Computed values

Formula; Case; Theory; Remark; Result
interstitial H in amorphous InGaZnO4 (cooled at 270 K/ps); 168-atom sample no. 3, Fermi level at the conduction band minimum, against ½H2; r²SCAN; "a learned potential made the glass; not checked against measurements; the trap may ionise in a larger cell; includes a lasting rearrangement of the glass"; formation energy at the most stable site (charge -1, as a hydroxyl beside two trapped electrons) 0.28 eV
interstitial H in non-crystalline In-Ga oxide of metal ratio In:Ga = 3:1; sample #6 (180 atoms), Fermi level at the CBM, relative to ½H2; r²SCAN; "a learned potential made the glass; not checked against measurements"; "formation energy at the most stable site (charge +1) -1.17 eV; formation energy at the most stable site (charge -1, counting only the hydride at -1) 1.17 eV"